First-principles data

crystal  space group  theory  result
CsBe4P3  P4/mmm  MACE-MPA-0 (machine-learned potential)  volume 17.0 Å³ per atom
Ca2Co3Ag  R-3m  LDA  net magnetic moment 0.53 μB per atom